Calculated properties

Crystal, Symmetry, System, Method, Result
MgTaVO6, Cm, -, DFT (PBEsol), highest zone-centre vibration of the computed cell 909.3 cm⁻¹; shear modulus (Hill average) 30.94 GPa; Young's modulus (Hill average) 85.03 GPa; Poisson's ratio (Hill average) 0.374; longitudinal speed of sound in a polycrystal 5.246 km/s; transverse speed of sound in a polycrystal 2.352 km/s
Hg3Zn2Te5, I-4m2, "(100) surface, 8.9 Å film", rMS-RPBEl, electron affinity 3.92 eV
Rh₂Ni₃ (0001), R-3m, 10.3-Å-thick slab, DFT (r2SCAN), magnetic moment 0.85 μB per atom
AuAg₄Ga, Amm2, "substitutional Al impurity at the Ga site, 1 out of 6", DFT (PBEsol), density of states within about 0.4 eV of the Fermi level 0.263 states/eV per atom